{"compound": "Bi3SbTe6", "space_group": "R-3m, no. 166", "system": "Ge-for-Te substitution (Ge(Te)), at the 6c lattice site of an ordered alloy, surrounded by 3 bismuth atoms averaging 3.07 Å from the site", "method": "r2SCAN+rVV10", "distance from the Ge atom to its nearest neighbour, Te (charge +4) [Å]": 2.77, "displacement of the Ge atom from the lattice site (charge +4) [Å]": 1.46}